We ran r²SCAN on O-site H (H_O) in bromellite (BeO) (charge state +1) and found that its H off-centering distance d_off is 0.03 Å.
When N-site H (H_N) in aluminum nitride (AlN) (charge state +2) is calculated with r²SCAN, the H off-centering distance d_off is 0.20 Å.